* reaction 1/3 [CuCl]3(g) + 1/6 (CH3)3CNH2(g) → Cu(s) + 1/6 CH3CCH(g) + 1/6 HCN(g) + HCl(g): r2SCAN+rVV10//rev-vdW-DF2 (remark: this method missed its lab check, putting depositions too far uphill) electronic contribution to the reaction energy 0.65 eV, ΔG_rxn (200 °C, each gas at 1 bar) 0.01 eV, ΔG_rxn (300 °C, each gas at 1 bar) -0.10 eV, ΔG_rxn (400 °C, each gas at 1 bar) -0.21 eV